First-principles data

Calculations on O trapped at a vacancy of C in W2C (P-31m) (the lowest of the inequivalent C sites) with r2SCAN+rVV10 on rescaled r2SCAN geometries (remark: not checked against measurements; includes the vacancy's move to another kind of site) yield a base-10 logarithm of the number of vacancies per host atom needed to bind half of the oxygen atoms at 100 °C of -10.0, a base-10 logarithm of the number of vacancies per host atom needed to bind half of the oxygen atoms at 400 °C of -5.7 and a base-10 logarithm of the number of vacancies per host atom needed to bind half of the oxygen atoms at 800 °C of -3.8.
With r²SCAN, we obtain for O bound to the Si vacancy in CoSi2 (Fm-3m, cubic) (remark: not checked against measurements) a base-10 logarithm of the number of vacancies per host atom needed to bind half of the oxygen atoms at 100 °C of -5.5, a base-10 logarithm of the number of vacancies per host atom needed to bind half of the oxygen atoms at 400 °C of -2.9 and a base-10 logarithm of the number of vacancies per host atom needed to bind half of the oxygen atoms at 800 °C of -1.7.
With r²SCAN, we obtain for O bound to the V vacancy in VC (Fm-3m, cubic) (remark: not checked against measurements; run without spin, though r2SCAN would give the crystal moments; the lone vacancy reconstructs, with host C displaced off the lattice sites) a base-10 logarithm of the number of vacancies per host atom needed to bind half of the oxygen atoms at 100 °C of -48.9, a base-10 logarithm of the number of vacancies per host atom needed to bind half of the oxygen atoms at 400 °C of -26.8 and a base-10 logarithm of the number of vacancies per host atom needed to bind half of the oxygen atoms at 800 °C of -16.5.